Calculated properties

HSE06 hybrid DFT gives a single N-for-O substitution in an amorphous InGaZnO4 model obtained by cooling at 3 K ps⁻¹ (site-averaged) (remark: a learned potential made the glass; not checked against measurements, and a related check on crystals missed; a single hole may be bound too weakly) a correlation energy U of -0.03 eV.